Computed values

crystal, functional, remark, excess energy of Sn on a substitutional site over the most favorable Sn configuration there [eV], excess energy of the Sn_Ru–V_Ru defect complex over the most favorable Sn state there [eV]
bulk diffusion of Sn in Ru, PBEsol, the same calculation in r2SCAN missed its lab check, 0.00, 2.44